LDA predicts that a (110)-oriented zinc-blende GaN surface (F-43m) (6.4 Å thin film) (remark: doubtful: it includes the strain energy of another functional's geometry) has a specific surface energy of 2.17 J/m2. LDA predicts that the (110) surface of LiI (Fm-3m) (6.3 Å film) (remark: doubtful: it includes the strain energy of another functional's geometry) has a specific surface energy of 0.34 J/m2. EAM (force field) predicts that the (010) surface of TaW (Cmmm) (9.1 Å film) has a specific surface energy of 2.26 J/m2. PBEsol gives a (11-20)-oriented rhombohedral Hg2STe surface (R3m) (8.8 Å thin film) a specific surface energy of 0.13 J/m2. PBE gives a (001)-oriented rock-salt MgS surface (Fm-3m) (10.4 Å thin film) a specific surface energy of 0.39 J/m2. PBE predicts that the (010) surface of WP2 (Cmc21) (16.8 Å film) has a specific surface energy of 1.41 J/m2. PBE gives a (110)-oriented monoclinic GeBiTe2 surface (P2/m) (6.2 Å thin film) (remark: doubtful: it includes the strain energy of another functional's geometry) a specific surface energy of 0.09 J/m2. PET-OMat-S (machine-learned potential) gives a (100)-oriented orthorhombic Ga2Al3P2As3 surface (Imm2) (6.0 Å thin film) a specific surface energy of 0.75 J/m2.